{"compound": "L12 TiNi3", "space_group": "Pm-3m", "method": "PBEsol", "enthalpy of mixing ΔH_mix with respect to pure Fm-3m titanium and Fm-3m nickel [meV atom⁻¹]": -511.1}